DFT results

Ga-on-Hf substitutional defect near the amorphous HfO2/amorphous InGaZn4O7 heterointerface (2.1 Å into the amorphous HfO2 from interface 2, at a site bonded to 8 O) was studied in HISS (remark: one site in one model; a metastable level in HSE06; involves a charge at which the stack's own anions bond to each other; the same calculation in HSE06 missed its lab check), where its (+1/0) charge transition level above the VBM of amorphous InGaZn4O7 equals 3.00 eV.